compound; symmetry; system; theory; remark; result
MgO; Fm-3m; Na on Mg's site next to a vacancy of Mg, in its lowest form at each charge; HSE06; "the supercell may bias an open shell's anisotropy; not checked against measurements"; "change in formation energy at a hydrostatic volume change of -1.5% (charge +1, Fermi level at the valence band top) 124 meV; change in formation energy at a hydrostatic volume change of +1.5% (charge +1, Fermi level at the valence band top) -132 meV; change in formation energy at -2% biaxial strain in the (001) plane in the most favourable orientation (charge +1, Fermi level at the valence band top) 255 meV; change in formation energy at +2% biaxial strain in the (001) plane in the most favourable orientation (charge +1, Fermi level at the valence band top) -226 meV; change in formation energy at -1% strain under uniaxial stress along [110] in the most favourable orientation (charge +1, Fermi level at the valence band top) 66 meV; change in formation energy at +1% strain under uniaxial stress along [110] in the most favourable orientation (charge +1, Fermi level at the valence band top) -21 meV"
α-quartz GeO2; P3121, #152; oxygen monovacancy (V_{O}), in its lowest form at each charge; HSE06; not checked against measurements; "change in formation energy at a hydrostatic volume change of -1.5% (charge +2, Fermi level at the valence band top) -59 meV; change in formation energy at a hydrostatic volume change of +1.5% (charge +2, Fermi level at the valence band top) 63 meV; change in formation energy at -2% biaxial strain in the (001) plane (charge +2, Fermi level at the valence band top) -165 meV; change in formation energy at -1% strain under uniaxial stress along [100] in the most favourable orientation (charge +2, Fermi level at the valence band top) -100 meV; change in formation energy at +1% strain under uniaxial stress along [100] in the most favourable orientation (charge +2, Fermi level at the valence band top) -42 meV"
β-Ga2O3; C2/m; N on O's site, in its lowest form at each charge; HSE06; not checked against measurements; "change in formation energy at a hydrostatic volume change of -1.5% (charge +1, Fermi level at the valence band top) 59 meV; change in formation energy at a hydrostatic volume change of +1.5% (charge +1, Fermi level at the valence band top) -57 meV; change in formation energy at -2% biaxial strain in the (001) plane (charge +1, Fermi level at the valence band top) 411 meV; change in formation energy at +2% biaxial strain in the (001) plane (charge +1, Fermi level at the valence band top) -288 meV; change in formation energy at -1% strain under uniaxial stress along [100] (charge +1, Fermi level at the valence band top) 107 meV; change in formation energy at +1% strain under uniaxial stress along [100] (charge +1, Fermi level at the valence band top) -102 meV"
InGaZnO4; P2/m, #10; defect pair of a fluorine dopant on an oxygen site and a nitrogen dopant on an oxygen site (F_{O}–N_{O}), with its cations ordered, in its lowest form at each charge; HSE06; not checked against measurements; "change in formation energy at a hydrostatic volume change of -1.5% (charge 0) 47 meV; change in formation energy at a hydrostatic volume change of +1.5% (charge 0) -47 meV; change in formation energy at -2% biaxial strain in the (001) plane (charge 0) 128 meV; change in formation energy at +2% biaxial strain in the (001) plane (charge 0) -97 meV; change in formation energy at -1% strain under uniaxial stress along [100] (charge 0) 31 meV; change in formation energy at +1% strain under uniaxial stress along [100] (charge 0) -30 meV"
diamond-cubic Ge; -; substitutional nitrogen (N_{Ge}), in its lowest form at each charge; HSE06; -; "change in formation energy at a hydrostatic volume change of -1.5% (charge 0) -163 meV; change in formation energy at a hydrostatic volume change of +1.5% (charge 0) 153 meV; change in formation energy at -2% biaxial strain in the (001) plane in the most favourable orientation (charge 0) -313 meV; change in formation energy at +2% biaxial strain in the (001) plane in the most favourable orientation (charge 0) 241 meV; change in formation energy at -1% strain under uniaxial stress along [110] in the most favourable orientation (charge 0) -74 meV; change in formation energy at +1% strain under uniaxial stress along [110] in the most favourable orientation (charge 0) 60 meV"
alpha-Al2O3; -; zinc dopant on an aluminum site (Zn_{Al}), in its lowest form at each charge; HSE06; not checked against measurements; "change in formation energy at a hydrostatic volume change of -1.5% (charge -1, Fermi level at the valence band top) 140 meV; change in formation energy at a hydrostatic volume change of +1.5% (charge -1, Fermi level at the valence band top) -139 meV; change in formation energy at -2% biaxial strain in the (001) plane (charge -1, Fermi level at the valence band top) 265 meV; change in formation energy at +2% biaxial strain in the (001) plane (charge -1, Fermi level at the valence band top) -483 meV; change in formation energy at -1% strain under uniaxial stress along [100] in the most favourable orientation (charge -1, Fermi level at the valence band top) 44 meV; change in formation energy at +1% strain under uniaxial stress along [100] in the most favourable orientation (charge -1, Fermi level at the valence band top) -87 meV"
monoclinic HfO2; P21/c, #14; defect pair of a carbon dopant on an oxygen site and an oxygen monovacancy (C_{O}–V_{O}), in its lowest form at each charge; HSE06; not checked against measurements; "change in formation energy at a hydrostatic volume change of -1.5% (charge 0) 95 meV; change in formation energy at a hydrostatic volume change of +1.5% (charge 0) -80 meV; change in formation energy at -2% biaxial strain in the (001) plane (charge 0) 70 meV; change in formation energy at +2% biaxial strain in the (001) plane (charge 0) -118 meV; change in formation energy at -1% strain under uniaxial stress along [100] (charge 0) 31 meV; change in formation energy at +1% strain under uniaxial stress along [100] (charge 0) -31 meV"
wurtzite AlN; -; platinum dopant on an aluminum site (Pt_{Al}), in its lowest form at each charge; HSE06; not checked against measurements; "change in formation energy at a hydrostatic volume change of -1.5% (charge 0) 154 meV; change in formation energy at a hydrostatic volume change of +1.5% (charge 0) -149 meV; change in formation energy at -2% biaxial strain in the (001) plane (charge 0) 222 meV; change in formation energy at +2% biaxial strain in the (001) plane (charge 0) -246 meV; change in formation energy at -1% strain under uniaxial stress along [100] in the most favourable orientation (charge 0) 40 meV; change in formation energy at +1% strain under uniaxial stress along [100] in the most favourable orientation (charge 0) -44 meV"
β-Si3N4; P63/m; Os on Si's site, in its lowest form at each charge; HSE06; "the supercell may bias an open shell's anisotropy; not checked against measurements"; "change in formation energy at a hydrostatic volume change of -1.5% (charge -1, Fermi level at the valence band top) 180 meV; change in formation energy at a hydrostatic volume change of +1.5% (charge -1, Fermi level at the valence band top) -182 meV; change in formation energy at -2% biaxial strain in the (001) plane (charge -1, Fermi level at the valence band top) 316 meV; change in formation energy at +2% biaxial strain in the (001) plane (charge -1, Fermi level at the valence band top) -391 meV; change in formation energy at -1% strain under uniaxial stress along [100] in the most favourable orientation (charge -1, Fermi level at the valence band top) -33 meV; change in formation energy at +1% strain under uniaxial stress along [100] in the most favourable orientation (charge -1, Fermi level at the valence band top) -198 meV"
monoclinic ZrO2; P21/c, #14; germanium dopant on a zirconium site (Ge_{Zr}), in its lowest form at each charge; HSE06; "the supercell may bias an open shell's anisotropy; not checked against measurements"; "change in formation energy at a hydrostatic volume change of -1.5% (charge +1, Fermi level at the valence band top) -79 meV; change in formation energy at a hydrostatic volume change of +1.5% (charge +1, Fermi level at the valence band top) 47 meV; change in formation energy at -2% biaxial strain in the (001) plane (charge +1, Fermi level at the valence band top) -472 meV; change in formation energy at +2% biaxial strain in the (001) plane (charge +1, Fermi level at the valence band top) 246 meV; change in formation energy at -1% strain under uniaxial stress along [100] (charge +1, Fermi level at the valence band top) -73 meV; change in formation energy at +1% strain under uniaxial stress along [100] (charge +1, Fermi level at the valence band top) 67 meV"
zinc-blende Si0.5Ge0.5; -; yttrium dopant on a silicon site (Y_{Si}), an ordered alloy, in its lowest form at each charge; HSE06; not checked against measurements; "change in formation energy at a hydrostatic volume change of -1.5% (charge +1, Fermi level at the valence band top) 104 meV; change in formation energy at a hydrostatic volume change of +1.5% (charge +1, Fermi level at the valence band top) -108 meV; change in formation energy at -2% biaxial strain in the (001) plane in the most favourable orientation (charge +1, Fermi level at the valence band top) 157 meV; change in formation energy at +2% biaxial strain in the (001) plane in the most favourable orientation (charge +1, Fermi level at the valence band top) -183 meV; change in formation energy at -1% strain under uniaxial stress along [110] in the most favourable orientation (charge +1, Fermi level at the valence band top) 91 meV; change in formation energy at +1% strain under uniaxial stress along [110] in the most favourable orientation (charge +1, Fermi level at the valence band top) -68 meV"
4H-SiC; P63mc, #186; copper interstitial (Cu_{i}), in its lowest form at each charge; HSE06; not checked against measurements; "change in formation energy at a hydrostatic volume change of -1.5% (charge +1, Fermi level at the valence band top) 226 meV; change in formation energy at a hydrostatic volume change of +1.5% (charge +1, Fermi level at the valence band top) -216 meV; change in formation energy at -2% biaxial strain in the (001) plane (charge +1, Fermi level at the valence band top) 634 meV; change in formation energy at +2% biaxial strain in the (001) plane (charge +1, Fermi level at the valence band top) -426 meV; change in formation energy at -1% strain under uniaxial stress along [100] (charge +1, Fermi level at the valence band top) 174 meV; change in formation energy at +1% strain under uniaxial stress along [100] (charge +1, Fermi level at the valence band top) -69 meV"